DFT results

DFT-r2SCAN run on O-modified Al(111) (3.6 O nm⁻² added to the bare surface), recoil ejection of O from the surface, primary knock-on atom O in the topmost position, 3 O–Al bonds to the slab, directed along the normal toward vacuum, 0.83 nm² cell, 0 K finished: mean length of its O-Al bonds to the surface (before the kick) = 1.82 Å, Bader charge of the kicked O (before the kick) = -1.74 e, mean Bader charge of the Al bonded to it (before the kick) = 1.12 e